First-principles data

With transition-state theory on r2SCAN+rVV10, we obtain for tetrakis(dimethylamido)hafnium adsorbed on a full inhibitor layer of benzenethiol (bound by PhSH → C6H5* + S* + ½ H2; 2.0 per nm²), less one molecule per cell, on bare W(110) surface (1.48 nm² cell) (remark: not checked against measurements; with estimated vibrations) a Arrhenius activation energy of molecular desorption (250 °C) of 1.79 eV, a log10 of the prefactor of molecular desorption in s⁻¹ (250 °C) of 23.7, a log10 of the rate constant of molecular desorption in s⁻¹ (150 °C) of 2.3, a log10 of the rate constant of molecular desorption in s⁻¹ (250 °C) of 6.4 and a log10 of the rate constant of molecular desorption in s⁻¹ (350 °C) of 9.2.

Calculations on (1,3-cyclohexadiene)(p-cymene)ruthenium adsorbed on a full inhibitor layer of acetic acid (bound by AcOH + OH* → C2H3O2* + H2O; 0.7 per nm²) on SiOCH, modeled as methylated amorphous SiO2 with 2.8 Si-CH3 and 1.4 OH per nm² (1.45 nm² cell) with transition-state theory on HSE06-D3(BJ)//r2SCAN+rVV10 (remark: not checked against measurements; one patch of a glass that a learned potential made; the slab may have a lower form; with estimated vibrations) yield a Arrhenius activation energy of molecular desorption (250 °C) of 0.77 eV, a log10 of the rate constant of molecular desorption in s⁻¹ (150 °C) of 9.7, a log10 of the rate constant of molecular desorption in s⁻¹ (250 °C) of 11.5 and a log10 of the rate constant of molecular desorption in s⁻¹ (350 °C) of 12.7.